{"compound": "sulfur migration along a Σ5 [001](310) symmetric tilt grain boundary of bcc-Mo", "method": "RPBE", "remark": "the same calculation in r2SCAN missed its lab check", "energy penalty for substitutional occupancy by S relative to its most stable state there [eV]": 0.55, "energy of interstitial or interstitialcy S above the most favourable S configuration there [eV]": 0.00}
{"compound": "S diffusion along the Rh(111)/O-terminated α-quartz SiO₂(0001) coincidence interface", "system": "surface cell ratio 13:4, misorientation 13.9°, ε1 = -1.5% and ε2 = -1.5% in SiO₂", "method": "DFT-PBEsol", "remark": "the same calculation in r2SCAN missed its lab check; an idealized interface", "energy penalty for substitutional occupancy by S relative to its most stable state there [eV]": 0.00, "energy difference between the substitutional S–vacancy pair on Rh sites and the most stable state of S there [eV]": 0.05, "energy of interstitial or interstitialcy S above the most favourable S configuration there [eV]": 0.85}
{"compound": "S diffusion along the (10-13)[1-210] symmetric tilt grain boundary in hcp Ru", "method": "DFT (r2SCAN)", "remark": "this method missed its lab check", "energy penalty for substitutional occupancy by S relative to its most stable state there [eV]": 0.00, "energy difference between the substitutional S–vacancy pair on Ru sites and the most stable state of S there [eV]": 0.86, "energy of interstitial or interstitialcy S above the most favourable S configuration there [eV]": 0.11}